Simulation summary

CdMg2Se5Zn2 (Imm2)
functional: MACE-MPA-0 (machine-learned potential)
remark: without LO-TO splitting
highest zone-center phonon frequency: 280 cm⁻¹

Rh3Sn4 (R-3m)
functional: DFT-PBEsol
remark: without LO-TO splitting
highest zone-center phonon frequency: 202 cm⁻¹

Au12Ge (Im-3)
functional: DFT-PBEsol
remark: without LO-TO splitting
highest zone-center phonon frequency: 140 cm⁻¹

Ni2PSiY (I4mm)
functional: DFT-PBEsol
remark: without LO-TO splitting
highest zone-center phonon frequency: 420 cm⁻¹

BiFeO6Pb2 (C2/m)
functional: DFT-PBEsol
remark: not the ground state; without LO-TO splitting
highest zone-center phonon frequency: 596 cm⁻¹

AgAl2Co (P-3m1)
functional: PET-OMat-S (machine-learned potential)
remark: without LO-TO splitting
highest zone-center phonon frequency: 327 cm⁻¹

AsCu2GaSe4 (I-42m)
functional: DFT-PBEsol
remark: without LO-TO splitting
highest zone-center phonon frequency: 230 cm⁻¹

delta-O12Y4Zr3
functional: SevenNet-0+D3(BJ) (machine-learned potential)
remark: without LO-TO splitting
highest zone-center phonon frequency: 716 cm⁻¹